{"formula": "Nb2CN", "sg": "I4_1/amd, #141", "xc": "HSE06", "D(E) averaged from about 0.2 eV below to about 0.2 eV above E_F [states/eV per atom]": 0.366}
{"formula": "CuPt4", "sg": "I4/m", "xc": "HSE06", "D(E) averaged from about 0.2 eV below to about 0.2 eV above E_F [states/eV per atom]": 0.667}